Simulation summary

Al(hfac)(CH3)2 adsorbed on Al-terminated θ-CuAl2(001), hfac: hexafluoroacetylacetonate | rev-vdW-DF2 | shortest bond from adsorbate O to surface Al: 1.93 Å | shortest bond from adsorbate C to surface Al: 2.21 Å | longest Al-C bond length within the adsorbate: 1.97 Å | longest Al-O bond length within the adsorbate: 1.94 Å | longest O-C bond length within the adsorbate: 1.46 Å | longest C-C bond length within the adsorbate: 1.52 Å
atomic O adsorbed on bare Al(111), coverage 0.91 per nm² | vdW-DF2 | shortest bond from adsorbate O to surface Al: 1.87 Å
acac adsorbed on Al-terminated RuAl(100), acac: acetylacetonate | rev-vdW-DF2 | shortest bond from adsorbate O to surface Al: 1.77 Å | shortest bond from adsorbate C to surface Al: 2.10 Å | longest C-C bond length within the adsorbate: 1.53 Å | longest C-O bond length within the adsorbate: 1.43 Å
H2O adsorbed on bare α-Al2O3(1-102), coverage 0.82 per nm², intact | r2SCAN+rVV10 | shortest bond from adsorbate O to surface Al: 1.92 Å | shortest hydrogen bond (O-H···O, from the adsorbate's H to the acceptor): 1.54 Å | largest change in O-H bond length on adsorption: 0.084 Å